First-principles data

wurtzite gallium mononitride [P63mc], Cd–Ca complex (Cd_Ga–Ca_Ga), charge -1, spin 1/2, about Cs symmetry, nucleus: Ca with 4 N at 2.21 to 2.25 Å, part of the defect, 2.24 Å from the atom with the most spin; r²SCAN on HSE06 geometries; ⁴³Ca quadrupolar coupling constant CQ -1.94 MHz; net unpaired spin inside the atomic Voronoi polyhedron 0.031 electrons